DFT results

(001) MgHg₂CdSe₄ surface [I4̄2m] | r2SCAN+rVV10 | surface energy 0.28 J/m²
(001) (H₃O)Ti₂O₃(HF)F₃·2H₂O surface [P2₁] | r2SCAN+rVV10 (remark: from the mean of two faces 2.5 eV apart) | E_vac − E_VBM (semilocal DFT) 8.83 eV | electron affinity (semilocal DFT) 6.38 eV
KCuU₂V₂O₁₂ [Pc] | r²SCAN | total magnetic moment per atom 0.00 Bohr magnetons per atom
Mn₃AlC [Pnma] | r²SCAN | mean atomic volume 11.7 Å3/atom
Li₂BaRuSi [P4/nmm] | r²SCAN | crystallographic density Dx 3.74 g/cc | energy relative to competing phases 50 meV per atom | crystal binding energy relative to isolated atoms 3.56 eV atom⁻¹ | electronic density of states at the Fermi level N(EF) 0.67 per eV per atom
CaIn₂Se₄ [Fddd] | HSE06+D3 | calculated minimum direct energy gap 2.55 eV | calculated E_gap with SO coupling 2.46 eV | crystallographic density Dx 5.28 g/cc | energy relative to competing phases 10 meV per atom
(010) NaSiNS surface [Pca2₁] | r²SCAN | IP 4.41 eV
GaB₂₆As₂₇ [I4̄m2] | HSE06 | calculated energy band gap 1.14 eV
Ca2Ta2O7 [Fd-3m], (211) surface | r²SCAN | surface energy 1.95 J/m²
(011) AcCo₂Si₂ surface [P2₁/c], nonmagnetic calculation | r²SCAN | WF 2.59 eV
Hf3Ta2Si3 [P63/mcm] | r²SCAN | mean atomic volume 17.3 Å3/atom
La8Ti7IrNb7MoO48 [P1] | r2SCANh | calculated E_gap with SO coupling 1.83 eV | crystallographic density Dx 5.80 g/cc | energy relative to competing phases 13 meV per atom
ScAlN2 [P63mc] | r²SCAN | crystallographic density Dx 3.67 g/cc | energy relative to competing phases 214 meV per atom | crystal binding energy relative to isolated atoms 5.99 eV atom⁻¹
(101̄7) CaGdO₂ surface [R3̄m] | r²SCAN | surface energy 0.82 J/m²
Mg₂CdN₂ [R3̄m] | r2SCAN+rVV10 | crystallographic density Dx 4.30 g/cc | crystal binding energy relative to isolated atoms 3.42 eV atom⁻¹
Mn₃Fe₂GaGe₂ [Cmcm] | r²SCAN | formation energy -0.17 eV atom⁻¹